Calculated properties

slab model of the orthorhombic Pca21 ZrO2 (010) surface (free-standing, 5 cation layers), without surface passivation, polar axis along [001] by one-shot HSE06 on r2SCAN+rVV10 orbitals and geometries (remark: this method missed its lab check; it may have no barrier to the lower form; only metastable; the k-mesh can miss a band edge) => IP (bulk VBM, higher-vacuum-level side) 8.43 eV, bulk-referenced IP of the surface with the lower vacuum energy 8.38 eV